Simulation summary

- Pb2ZrTiO6 in R3m, Ir on Ti's site: r2SCAN nearest-neighbour distance d_NN of Ir (neighbour: O), charge +5 1.88 Å, displacement of Ir from the lattice site in charge state +5 0.15 Å, nearest-neighbour distance d_NN of Ir (neighbour: O), charge +3 1.89 Å, displacement of Ir from the lattice site in charge state +3 0.10 Å, nearest-neighbour distance d_NN of Ir (neighbour: O), charge +2 1.91 Å, displacement of Ir from the lattice site in charge state +2 0.06 Å